Calculated properties

formula & case & method & remark & log10 of the lowest-barrier hop's rate per second (charge 0, from H2 to one H on metal and a hydroxyl, at 100 °C) & log10 of the lowest-barrier hop's rate per second (charge 0, from H2 to one H on metal and a hydroxyl, at 250 °C) & log10 of the lowest-barrier hop's rate per second (charge 0, from H2 to one H on metal and a hydroxyl, at 400 °C) \\
\hline
interstitial H$_{2}$ in low-density a-InGaZnO$_{4}$ (5.24 g/cm³) & averaged over sites lining the voids & r2SCAN + transition-state theory & a learned potential made the glass; not checked against measurements & 4.8 & 6.5 & 7.4 \\